First-principles data

| crystal | symmetry | system | theory | theoretical band gap [eV] |
|---|---|---|---|---|
| RhAu3Cu4 | #12 | (100) surface plane, 6.0 Å thick | r²SCAN | 0.00 |